FeNi6Al3 [P21/m] | r2SCAN | mean Bader charge (Fe): 0.34 e | mean Bader charge (Ni): -1.00 e | mean Bader charge (Al): 1.89 e
Na4Pd3O8 [R-3m] | r2SCAN | mean Bader charge (Na): 0.87 e | mean Bader charge (Pd): 1.46 e | mean Bader charge (O): -0.98 e
Eu2ZnSi2O7 [P-421m] | r2SCAN | mean Bader charge (Eu): 1.64 e | mean Bader charge (Zn): 1.35 e | mean Bader charge (Si): 3.30 e | mean Bader charge (O): -1.61 e
Rb2Sb2Te3S [P1] | r2SCAN+rVV10 | mean Bader charge (Rb): 0.80 e | mean Bader charge (Sb): 0.69 e | mean Bader charge (Te): -0.66 e | mean Bader charge (S): -1.00 e
Y3ScZn2 [P4/mmm] | r2SCAN | mean Bader charge (Y): 1.17 e | mean Bader charge (Zn): -1.59 e
Ga7AlO12 [P-1] | r2SCAN | mean Bader charge (Ga): 1.98 e | mean Bader charge (Al): 2.59 e | mean Bader charge (O): -1.37 e
C15H14Cl2CuN6O2 [P-1] | r2SCAN+rVV10 | mean Bader charge (Cu): 1.05 e | mean Bader charge (C): 0.16 e | mean Bader charge (O): -0.67 e | mean Bader charge (N): -0.34 e | mean Bader charge (H): 0.08 e | mean Bader charge (Cl): -0.60 e
Pd7CuP2 [I4/mmm] | r2SCAN | mean Bader charge (Pd): -0.06 e | mean Bader charge (Cu): 0.29 e | mean Bader charge (P): 0.07 e